compound; symmetry; case; method; ΔE_f [eV per atom]
W6OBr3Cl7; #155; -; r²SCAN+rVV10; -0.83
HfTiN; Cmmm; -; DFT (r2SCAN); -1.39
Ag6BiV5F36; C2/m; no spin; DFT (r2SCAN); -2.43
Ti3Nb2WO14; #11; -; r²SCAN+rVV10; -2.98
CsAgI2; #63; -; r²SCAN+rVV10; -1.03
Na6O(CO3)2; #148; -; DFT (r2SCAN); -1.72
zircon-type LuVO4; I41/amd; -; hybrid DFT (HSE06); -3.10
LaRu2Si; #141; -; r²SCAN+rVV10; -0.61
Ge2MoN4; #74; -; DFT (r2SCAN); -0.06
Mg16TcSb7N24; #6; -; r²SCANh; -0.53
Sr5Ta6O20; #8; -; r²SCAN+rVV10; -3.35
Ag2MgCdI6; #146; -; hybrid DFT (HSE06); -0.72
Zr2B2Cl; #194; -; DFT (r2SCAN); -1.06
Lu14ZrTe18; #2; -; r²SCAN+rVV10; -1.42
Cr11Fe2Al; P4/mmm; -; DFT (r2SCAN); 0.04
La2Pd6Cu; Fm-3m; -; DFT (r2SCAN); -0.69